DFT results

H2O adsorbed on hydroxylated tetragonal SrTiO3(001), SrO-ended, with 3.3 OH that bridge two Sr and 3.3 lattice OH per nm² (coverage 0.83 per nm², intact) was studied in r2SCAN+rVV10 (remark: the real surface's reconstruction is left out; the surface is metastable, as it has a lower form), where its shortest bond from adsorbate O to surface Sr equals 2.65 Å, its shortest hydrogen bond (O-H···O, from the adsorbate's H to the acceptor) equals 1.66 Å and its largest change in O-H bond length on adsorption equals 0.050 Å.